Simulation summary

RPBE predicts that the Va(Al) defect in hexagonal Al₃Y [P6₃/mmc] (remark: the same calculation in r2SCAN missed its lab check on diffusion in compounds) has an effective formation energy (stoichiometric crystal at 300 °C) of 1.44 eV.